With DFT (r2SCAN), we obtain for Ti5Si3 (space group No. 193) a phonon cut-off frequency ν_max of 451 1/cm, a ⟨ωph⟩ of 269 1/cm, a Debye characteristic temperature from the first moment of the phonon spectrum of 515 K, a widest gap in the phonon density of states of 0 1/cm, a vibrational zero-point energy of 49.9 meV/atom and a specific heat at constant volume at 298 K of 0.532 J/(g K). When Ti5Si3 (P63/mcm) is measured, the Debye temperature is 506 K.
With DFT (r2SCAN), we obtain for CuGaAlO4 (space group No. 91) (at 300 K) a lattice component of thermal conductivity (κl) of 15 W/m-K, a lattice thermal conductivity κl in the absence of isotopic disorder of 15 W/m-K, a polycrystalline lattice thermal conductivity (100 nm grain size) of 7.1 W/m-K, a lattice heat diffusivity of 5.0 mm²/s, an isochoric heat capacity per unit volume of 3.08 MJ/(m³ K) and an anharmonic linewidth/frequency (heat-capacity-weighted, %) of 1.6.
Calculations on Ag2CoCr2S6 (space group No. 12) (at 600 K) with DFT (r2SCAN) yield a phonon frequency at which cumulative κ_lat reaches 50% of the total of 82 1/cm and a phonon frequency at which cumulative κ_lat reaches 90% of the total of 169 1/cm.
Calculations on CuMgInTe3 (space group No. 8) with HSE06+SOC yield a 600 K thermoelectric power (TEP) without doping of -587 μV K⁻¹ and a 900 K thermoelectric power (TEP) without doping of -355 μV K⁻¹.
With r²SCAN+U, we obtain for AgMnV2O7 (space group No. 5) (at 300 K) a lattice component of thermal conductivity (κl) of 1.2 W/m-K, a lattice thermal conductivity κl in the absence of isotopic disorder of 1.2 W/m-K, a polycrystalline lattice thermal conductivity (100 nm grain size) of 1.2 W/m-K, a lattice heat diffusivity of 0.50 mm²/s, an isochoric heat capacity per unit volume of 2.41 MJ/(m³ K) and an anharmonic linewidth/frequency (heat-capacity-weighted, %) of 7.6.
Calculations on MgMnF6 (space group No. 148) with r²SCAN+U yield an E_f of -3.05 eV/atom.
Calculations on BaCa2V2O8 (space group No. 148) with DFT (r2SCAN) yield a frequency of the strongest IR mode of 770 1/cm, an infrared intensity IIR of the strongest IR-active phonon of 4446 km/mol, a total infrared intensity of 9307 km/mol and a highest polar longitudinal optical phonon frequency of 936 1/cm.
Calculations on BaSrS2 (space group P4/nmm) (at 600 K) with r²SCAN+rVV10 yield a size of cubic forces relative to harmonic forces in per cent for classical thermal motion of 25, a percent of heat-carrying phonon scattering due to four-phonon processes of 12 and a percentage contribution of tunneling to thermal conductivity of 6.
With DFT (r2SCAN), we obtain for Sr2GeAsN (space group P21/m) (at 300 K) a median MFP of heat-carrying phonons of 15 nm, a median group velocity of heat-carrying phonons of 2.1 km s⁻¹ and a median lifetime of the phonons responsible for heat conduction of 7.1 ps.
Calculations on Sr2Bi2O2Te3 (space group No. 12) with r²SCAN+rVV10 yield a phonon cut-off frequency ν_max of 532 1/cm, a highest zone-centre LO frequency of 532 1/cm, a ⟨ωph⟩ of 153 1/cm, a Debye characteristic temperature from the first moment of the phonon spectrum of 294 K, a widest gap in the phonon density of states of 117 1/cm and a vibrational zero-point energy of 28.5 meV/atom.
Calculations on Cu2ZrSeS2 (space group No. 12) with DFT (r2SCAN) yield an E_f of -0.98 eV/atom.
Calculations on calcium ferrite-type SrSc2O4 with DFT (r2SCAN) yield an rms vibrational amplitude of O in the a direction at 298 K of 0.073 angstrom, a r.m.s. amplitude of vibration of oxygen parallel to the b axis at 298 K of 0.069 angstrom and a square root of the c-axis mean-square displacement (MSD) of O at 298 K of 0.073 angstrom.